{"compound": "Ga3CoY3", "space_group": "C2/m, no. 12", "method": "r²SCAN", "mean Bader charge (Y) [e]": 1.58, "mean Bader charge (Co) [e]": -0.77, "mean Bader charge (Ga) [e]": -1.32}
{"compound": "BaCu2P2O8", "space_group": "P-1, no. 2", "method": "r²SCAN", "energy of formation [eV/atom]": -2.18}